formula & system & functional & remark & equilibrium charge state at E$_F$ = E$_{VBM}$ of Si [e] & thermodynamically stable charge state for E$_F$ at the Si CBM [e] \\
\hline
vacant O site near the junction of Al$_2$O$_3$ with the (001) surface of Si & lower Si(001) face, interface 2 with a-Al$_2$O$_3$, site 6.7 Å into the Al$_2$O$_3$, bonded to 3 Al & HSE & one site in one model; shallow levels aren't counted; a lower structure may be missing & 2 & 0.00 \\
near-interface V_O in a HfO$_2$/SiO$_2$/Si(001) heterostructure & interface 3 (2nd SiO$_2$/HfO$_2$) + 3.6 Å into a-HfO$_2$, site with 3 bonded Hf & r²SCAN & one site in one model; shallow levels aren't counted; a lower structure may be missing & 2 & 0.00 \\